Simulation summary

formula	symmetry	method	calculated least direct gap [eV]
Ag2CdO4C	No. 51	HSE06	1.83